Ra4RuO6 (I4/mmm) / DFT-r2SCAN / enthalpy of formation -2.29 eV per atom